Computed values

PET-MAD-S 1.6 (machine-learned potential) predicts that dinickel germanide (Ni2Ge) (Pnma) (-1% biaxial strain in the (100) plane) has a volume of 11.5 Å³/atom.
DFT-PBEsol gives Ta2W3CN4 (Amm2) (+1% uniaxial strain along [001], other dimensions held) a density of states within about 0.2 eV of the Fermi level of 0.331 states/eV per atom, an energy relative to the unstrained cell of 2.195 meV/atom and a uniaxial stress, positive in tension of 6.747 GPa.
DFT-PBE predicts that Si3C (R3m) (-1% uniaxial strain along [0001]) has a calculated band gap of 0.00 eV.
r2SCAN+D4 predicts that Al3B5As8 (Cm) (-2% biaxial strain in the (010) plane) has a density of states within about 0.4 eV of the Fermi level of 0.045 states/eV per atom.